DFT results

formula; symmetry; method; remark; net spin moment [μB/atom]
ReFe₂In; #225; DFT-PBEsol; doubtful: a reported test of magnetic order or of stability may not show what is said of it; 0.55